Simulation summary

aluminium antimonide (+3% biaxial strain in the (111) plane) was studied in PBE, where its mh* (harmonic average over directions) equals 0.146 m0, its strain energy equals 17.66 meV atom⁻¹ and its mean in-plane normal stress in the tension-positive convention equals 2.981 GPa. In the lab, unstrained AlSb (F-43m) shows a hole mass of 0.4 m_e. Within PBEsol, cubic Sn3Si5 (P-43m) (+2.4% uniaxial strain along [111]) is found to have a lattice parameter along the a axis of 5.878 Å, a ρ of 4.062 g cm⁻³, an average nearest-neighbour interatomic distance of 2.476 Å, a shortest Si nearest-neighbour distance of 2.405 Å, a longest Si–X distance (X = first-shell neighbor) of 2.613 Å and an average transverse strain of -0.453 %.